Computed values

crystal, symmetry, system, theory, remark, result
CaTi2O4-type MgAl2O4(130) slab, -, against: GaN, "band alignment (HSE06, as a correction to r²SCAN)", -, "HSE06 CBO vs. GaN 3.76 eV; HSE06 VBO for holes coming from GaN 0.22 eV; lower of the electron and hole barriers from GaN (HSE06, most stable facet) 0.22 eV"
SrTh(BO3)2, Pmn21, "(100) surface, against: GaN", "band alignment (HSE06, as a correction to r²SCAN)", -, HSE06 CBO vs. GaN 2.03 eV; HSE06 VBO for holes coming from GaN 1.38 eV; minimum band offset relative to GaN (HSE06) 1.38 eV
InBrCl2, Fddd, "(111) surface, against: GaN", "band alignment (HSE06, as a correction to r²SCAN+rVV10)", -, HSE06 CBO vs. GaN -1.43 eV; HSE06 VBO for holes coming from GaN 2.33 eV; minimum band offset relative to GaN (HSE06) -1.43 eV
orthorhombic perovskite SrHfO3(001) slab, Pnma, against: GaN, "band alignment (HSE06, as a correction to r²SCAN)", from the mean of two faces 1.7 eV apart; about 1.9 eV less on a face of like energy, HSE06 CBO vs. GaN 3.16 eV